Calculated properties

neodymium yttrium telluride NdYTe3 (space group No. 63); r²SCAN; average volume per atom 33.5 Å³/atom
SrBNCl2 (space group No. 160); GW (G0W0 from r2SCAN); theoretical electronic band gap 6.09 eV